First-principles data

When a •Si≡SiO2 dangling-bond center close to the interface between SiO2 and (110)-oriented Si0.75Ge0.25 biaxially strained to Si (1.4 Å into the amorphous SiO2 from interface 1, total charge 0, reaction: Si-H + H2O → Si-OH + H2) is calculated with r2SCAN+rVV10 (remark: one path at one site in one model; the products have a lower arrangement; not checked against measurements), the activation energy for the reverse reaction, E_a,r is 1.72 eV and the reaction energy, ΔE is -0.07 eV.
When the etch step (*O)SiF3 + HF(g) + H2O(g) → *OH + H2O(g) + SiF4(g) (HF breaking the last Si-O back bond, with H2O as the proton's relay; once the site has reacted with 1 HF) on α-quartz SiO2(0001) at a coverage of 9.7 F nm⁻² (1.44 nm² cell) is calculated with rev-vdW-DF2//r2SCAN+rVV10 (remark: r2SCAN+rVV10 missed its lab check on barriers; a higher saddle may lie on the way; the saddle covers only a later part of the step; the saddle covers only part of the step), the E_a,rev (from adsorbed products) is 1.45 eV.
We ran HISS on an O vacancy near the interface of amorphous SiO2 on single-layer MoS2 (2.5 Å into the amorphous SiO2 from interface 1, total charge 0, reaction: Si-Si + H2O → Si-OH + H-Si) (remark: one path at one site in one model; not checked against measurements) and found that its activation energy for the reverse reaction, E_a,r is 3.58 eV.
When the etch step *HfF + HF(g) → *HfF-F + H (on 1 O) (HF splitting its H-F bond; once the site has reacted with 1 HF) on bare monoclinic HfO2(-111) (1.31 nm² cell) is calculated with HSE06-D3(BJ)//r2SCAN+rVV10 (remark: not checked against measurements; a higher saddle may lie on the way; the saddle covers only a later part of the step; the saddle covers only part of the step), the backward reaction barrier is 0.01 eV.
We ran r2SCAN+rVV10 on the ligand transfer F* + HBr → Br* + HF, which hands Br to a top Zn atom (originally bonded to 4 F and 1 O) on surface-fluorinated wurtzite ZnO(10-10), θ(F) = 11.9 nm⁻² (1.34 nm² cell) (remark: this method missed its lab check on barriers; a higher saddle may lie on the way; the saddle covers only a later part of the step; the saddle covers only part of the step; the surface is metastable, as it has a lower form) and found that its reverse activation barrier relative to the adsorbed products is 0.63 eV.
We ran RPBE//r2SCAN+rVV10 on the reaction O-H* + Hf(NMe2)4 → O-Hf(NMe2)3* + HNMe2 (first ligand exchange) on GaN(0001), with OH on three in four of the top Ga atoms and H2O on the rest (1.05 nm² cell) (remark: r2SCAN+rVV10 missed its lab check on barriers; a barrierless path may exist; a lower path may exist; other bonds change too; the polar slab has an unscreened field) and found that its E_a,rev (from adsorbed products) is 1.43 eV.
When non-defect O atom near the interface of a-In2O3 with an a-HfO2 overlayer (0.5 Å into the amorphous In2O3 from interface 2, total charge +1, reaction: O-H → H on another O, sought towards the channel's middle) is calculated with r²SCAN (remark: one path at one site in one model; the products have a lower arrangement; not checked against measurements), the activation energy for the reverse reaction, E_a,r is 0.13 eV and the reaction energy, ΔE is 0.26 eV.
We ran r2SCAN+rVV10 on the etch step (*Ge)2(*SiH)SiH + H2O2(g) → (*Ge)2SiH(OH) + *SiH(OH) (H2O2 breaking the Si-Si dimer bond; Ge in place of two of the site's Si neighbours) on (2×1) Si(100) with H on every dimer atom, one each (1.18 nm² cell) (remark: this method missed its lab check on barriers; a higher saddle may lie on the way; a lower path may exist; its electronic state is in doubt; other bonds change too; the etchant has already bound at the start; the saddle covers only part of the step; the saddle may be that of another motion) and found that its backward reaction barrier is 5.66 eV.
When O vacancy near the amorphous HfO2/amorphous InGaZnO4 interface (6.7 Å into the amorphous InGaZnO4 from interface 2, total charge 0, reaction: the O vacancy + H2 → 2 H on its cations) is calculated with RPBE (remark: one path at one site in one model; may include a change elsewhere in the stack; the products have a lower arrangement; not checked against measurements), the activation energy for the reverse reaction, E_a,r is 0.89 eV.
When an O vacancy near the interface of m-HfO2(001) on a-SiO2 (0.2 Å into the monoclinic HfO2 from interface 1, total charge +1, reaction: H in the O vacancy → the vacancy + H on a nearby anion) is calculated with HSE (remark: one path at one site in one model; a route with other bond changes is lower; an end point may not be fully relaxed; not checked against measurements), the activation energy for the reverse reaction, E_a,r is 0.63 eV.
We ran rev-vdW-DF2//r2SCAN+rVV10 on the reaction H* + H* → H2(g) (recombinative desorption) at two neighbouring top atoms (Ga-H and Ga-H) on H-covered GaN(0001), with one In atom in the nearest like top site that isn't bonded to the site (H on three top atoms in four, 1.05 nm² cell) (remark: r2SCAN+rVV10 missed its lab check on barriers; a state may be no true minimum) and found that its E_a,rev (from adsorbed products) is 0.31 eV.
When O vacancy near the amorphous Al2O3/amorphous InGaZn4O7 interface (6.7 Å into the amorphous InGaZn4O7 from interface 2, total charge +1, reaction: H in the O vacancy → the vacancy + H on a nearby anion) is calculated with HISS (remark: one path at one site in one model; the products have a lower arrangement; not checked against measurements), the activation energy for the reverse reaction, E_a,r is 1.77 eV and the reaction energy, ΔE is -0.02 eV.